Formula & Case & Method & Remark & Mean initial-state N 1s binding-energy shift (relative to the mean line inside the electrode) [eV] & Lowest initial-state N 1s binding-energy shift (relative to the mean line inside the electrode) [eV] & Highest initial-state N 1s binding-energy shift (relative to the mean line inside the electrode) [eV] \\
\hline
TiN(001)/a-HfO₂/a-SiO₂/TiN(001) with 1.7 nm⁻² of excess O & model's 6 N atoms bonded to five Ti and one Hf in the electrode in a stack & PBEsol on r²SCAN geometries & atoms' shifts narrowly missed their lab check; one small model of the interface & -0.05 & -0.26 & 0.10 \\